First-principles data

lead titanium oxide (No. 38) by AM05 => hole mass (harmonic mean over directions) 0.445 m_e
C5FeSe5 (No. 15), ε_biax = +2% in the (100) plane, all other strains zero by LDA => hole mass (harmonic mean over directions) 1.210 m_e
BaAlBO3F2 (No. 176), at a pressure of 12 GPa by PBEsol (remark: doubtful: two programs disagree under PBEsol) => hole mass (harmonic mean over directions) 3.223 m_e
BaSrGeS4 (No. 11), -0.8% [100] uniaxial strain by PBEsol => hole mass (harmonic mean over directions) 0.569 m_e, energy relative to the unstrained cell 0.270 meV/atom, uniaxial stress, positive in tension -0.302 GPa
Zn2SnSiO6 (No. 146), with the lattice vectors of Zn2SnGeO6 by LDA (remark: doubtful) => hole mass (harmonic mean over directions) 2.549 m_e
C20H13Br2P (No. 2) by r²SCAN+D3(BJ) (remark: doubtful: the cell isn't fully relaxed) => hole mass (harmonic mean over directions) 6.111 m_e
stannic oxide (No. 61) by r2SCAN (remark: doubtful) => hole mass (harmonic mean over directions) 2.812 m_e
BeHgZn2Se4 (No. 160) by PBEsol => hole mass (harmonic mean over directions) 0.182 m_e